Simulation summary

Compound; Space group; System; Functional; Remark; Result; lab value
YIn2N3; Immm; (010) surface, 9.6 Å film; SCAN; doubtful: it includes the strain energy of another functional's geometry; surface energy 0.95 J/m2; -
Ga5N2PSbAs; Cm; -; optB88-vdW; -; energy of mixing from Ga5N2PAs2 and Ga5N2PSb2 in the Cm structure -2.478 meV/atom; -
tin dioxide (SnO2); Pbca; neutral point defect v_Sn, 48-atom host supercell; DFT (PBEsol); -; "computed widest gap near the Fermi level 0.962 eV; computed gap between filled and empty levels 0.000 eV"; undoped SnO2 (rutile, P42/mnm): band gap 3.7 eV
marcasite-type osmium diphosphide; -; -; DFT (PBEsol); -; "shear modulus (Hill average) 164.4 GPa; Young's modulus (Hill average) 397.6 GPa; Poisson's ratio (Hill average) 0.209; longitudinal speed of sound in a polycrystal 6.827 km/s; transverse speed of sound in a polycrystal 4.141 km/s; elastic Debye temperature 557.9 K"; -
HfZrTiN3; P3m1; neutral Hf vacancy, 24-atom cell; DFT (PBE); -; density of states within about 0.4 eV of the Fermi level 0.317 states/eV per atom; -
MoSTe; -; point defect P_S in a sheet, doped with 8.33% phosphorus; DFT (PBEsol); doubtful; ionization energy 4.39 eV; -
Hf2CO; R-3m; neutral O interstitial, 28-atom cell, from the pure elements; DFT (PBEsol); -; formation energy -3.13 eV; -
CdI2-type titanium ditelluride; -; sheet, layer number N = 1; PBE+D3(BJ); -; "mean distance to the nearest neighbour 2.760 Å; height between the outermost atoms 3.525 Å; lattice constant a 3.679 Å"; -